DFT results

| formula | space group | case | method | remark | result |
|---|---|---|---|---|---|
| tetragonal Ra2GeO4 | No. 139 | - | r²SCAN+D3(BJ) | - | hole mass (harmonic mean over directions) 1.432 m_e |
| tetragonal InPt6Nb | No. 123 | W dopant on a Nb site (W(Nb)), 1 in 4 | DFT (r2SCAN) | - | density of states within about 0.4 eV of the Fermi level 0.469 states/eV per atom |
| monoclinic CuLa6Se5 | No. 12 | (010)-oriented surface, 12.7 Å film | DFT (r2SCAN) | - | surface energy 0.87 J/m2 |
| Cs3RbSe12 | P1 | - | hybrid DFT (HSE06) | - | density 3.988 g/cm³; mean distance to the nearest neighbour 2.668 Å; lattice constant a 4.983 Å; lattice constant b 10.19 Å; lattice constant c 11.82 Å; mean distance from Cs to its 11 nearest neighbours 3.943 Å |
| trigonal W3TaSe5Te3 | No. 156 | Cl dopant on a Se site (Cl(Se)) (site 1 of 5), 1 in 15 | PET-OMAD-S (machine-learned potential) | doubtful: it includes the strain energy of another functional's geometry | substitution energy 0.59 eV |
| Cd2Zn8Se3S5Te2 | C2 | - | Stillinger-Weber (force field) | - | shear modulus (Hill average) 31.45 GPa; Young's modulus (Hill average) 83.12 GPa; highest zone-centre vibration of the computed cell 432.4 cm⁻¹; energy of mixing from CdZn4Se4Te and CdZn4S4Te in the Imm2 structure 7.472 meV/atom; Poisson's ratio (Hill average) 0.322; longitudinal speed of sound in a polycrystal 4.912 km/s |
| triclinic PbCdBaSrTe4 | No. 2 | - | HSEsol | doubtful: it includes the strain energy of another functional's geometry | energy of mixing from SrBa2PbTe4 and SrCd2PbTe4 in the P2/m structure 55.06 meV/atom |
| MnPdO4 | P21/c | neutral O vacancy (next to 2 Mn and 1 Pd), 36-atom cell | DFT (PBEsol) | doubtful: it relaxed to a cell whose proportions differ from the given one's by over 8% | net spin moment of the cell 0.000 μB; largest spin moment on one atom 2.305 μB |
| tetragonal Pt3CoZr2Si4 | No. 115 | neutral vacancy on the Si sublattice (V(Si)) (site 2 of 3), 40-atom cell | DFT (PBEsol) | - | mean outward shift of the defect site's first shell of neighbours -0.036 Å; largest shift of a host atom 0.064 Å |
| Ti3W5 | C2/m | neutral W vacancy (next to 2 Ti and 6 W), 24-atom cell | hybrid DFT (HSE06) | - | density of states within about 0.4 eV of the Fermi level 0.737 states/eV per atom |
| rhombohedral ordered InSe0.75S0.25 | No. 160 | Pb dopant on an In site (Pb(In)) (site 1 of 4), 1 in 16 | HSE06+D3(BJ) | doubtful: it includes the strain energy of another functional's geometry | substitution energy 1.67 eV |
| tetragonal Al2AsBi | No. 122 | neutral As self-interstitial (As(i)), 32-atom cell, from the pure elements | DFT (r2SCAN) | - | formation energy 2.59 eV |
| trigonal Zn5CdSeTe5 | No. 156 | I dopant on a Se site (I(Se)), 1 in 4 | DFT (LDA) | doubtful | net spin moment of the cell 0.000 μB; largest spin moment on one atom 0.000 μB |
| TaNbSn | I4mm | (100) surface, 7.0 Å film | DFT (LDA) | doubtful: it includes the strain energy of another functional's geometry | surface energy 2.42 J/m2 |
| rhombohedral Al6Ge5 | No. 167 | Cr dopant on an Al site (Cr(Al)), 1 in 24 | DFT (r2SCAN) | doubtful: the moment doesn't fit the electron count, so bands are partly filled on this k-mesh | net spin moment of the cell 3.293 μB; largest spin moment on one atom 3.502 μB |
| Ti2I5Br | Amm2 | - | PBEsol+DMFT | - | largest lasting moment of a d shell in the paramagnet 0.717 μB; largest instantaneous moment of a d shell 1.556 μB; mass enhancement of the quasiparticles 1.837 |